At the r2SCAN+rVV10 with HSE06 band edges level, yttrium replacing boron in h-BN (in the growth that favours it most, with chemical potentials relative to the elements of -1.69 eV for Y and -0.42 eV for B) (remark: not converged with the cell's size; not checked against measurements) shows a defect formation energy ΔH_D,q (q = 0, E_F = E_V) of 4.57 eV, a defect formation energy ΔH_D,q (q = -1, E_F = E_V) of 9.60 eV, a defect formation energy ΔH_D,q (q = -2, E_F = E_V) of 15.52 eV and a formation energy with the Fermi level at midgap of 4.57 eV.
At the r2SCAN with HSE06 band edges + a polaron self-interaction correction level, antimony replacing niobium in rhombohedral LiNbO3 [R3c, no. 161] (in the growth that favours it most, with chemical potentials relative to the elements of -0.16 eV for Sb and -4.88 eV for Nb) (remark: not checked against measurements) shows a defect formation energy ΔH_D,q (q = +1, E_F = E_V) of -0.79 eV.
At the r2SCAN with HSE06 band edges level, an interstitial molybdenum atom in anatase TiO2 (in the growth that favours it most, with chemical potentials relative to the elements of 0 eV for Mo) (remark: a lower state may be missing; an unsure finite-size correction; not checked against measurements) shows a defect formation energy ΔH_D,q (q = +6, E_F = E_V) of -14.84 eV, a defect formation energy ΔH_D,q (q = +5, E_F = E_V) of -12.89 eV, a defect formation energy ΔH_D,q (q = +4, E_F = E_V) of -10.46 eV and a formation energy with the Fermi level at midgap of -3.94 eV.
At the r2SCAN with HSE06 band edges + a polaron self-interaction correction level, strontium replacing gallium in wurtzite GaN (in the growth that favours it most, with chemical potentials relative to the elements of -1.27 eV for Sr and -0.27 eV for Ga) (remark: not converged with the cell's size; not checked against measurements) shows a defect formation energy ΔH_D,q (q = 0, E_F = E_V) of 4.35 eV.
At the r2SCAN with HSE06 band edges level, sulfur replacing oxygen in β-Ga2O3 [C2/m, no. 12] (on the 4i site with 3 Ga neighbours at a mean 1.91 Å, in the growth that favours it most, with chemical potentials relative to the elements of 0 eV for S and -2.13 eV for O) (remark: not checked against measurements) shows a defect formation energy ΔH_D,q (q = +2, E_F = E_V) of -1.71 eV, a defect formation energy ΔH_D,q (q = +1, E_F = E_V) of 0.01 eV, a defect formation energy ΔH_D,q (q = 0, E_F = E_V) of 1.22 eV and a formation energy with the Fermi level at midgap of 1.22 eV.
At the r2SCAN with HSE06 band edges level, germanium replacing aluminum in InAl7N8 [Cm, no. 8] (an ordered alloy, on the 4b site with 4 N neighbours at a mean 1.89 Å, with chemical potentials relative to the elements of -0.1 eV for Ge and -3.06 eV for Al) (remark: not checked against measurements) shows a defect formation energy ΔH_D,q (q = +1, E_F = E_V) of -2.63 eV, a defect formation energy ΔH_D,q (q = -1, E_F = E_V) of 6.47 eV and a formation energy with the Fermi level at midgap of -0.36 eV.
According to DFT-HSE06, interstitial P in bixbyite In2O3 [Ia-3] (with the pure elements as reservoirs) (remark: a lower state may be missing; not checked against measurements) has a defect formation energy ΔH_D,q (q = +4, E_F = E_V) of -7.46 eV and a defect formation energy ΔH_D,q (q = +3, E_F = E_V) of -5.28 eV.
According to r2SCAN+rVV10 with HSE06 band edges, aluminum replacing tungsten in 2H-WS2 [P6_3/mmc, no. 194] (in the growth that favours it most, with chemical potentials relative to the elements of -3.15 eV for Al and -2.74 eV for W) (remark: the defect may not keep this charge in a larger cell; not checked against measurements) has a defect formation energy ΔH_D,q (q = +1, E_F = E_V) of 3.74 eV.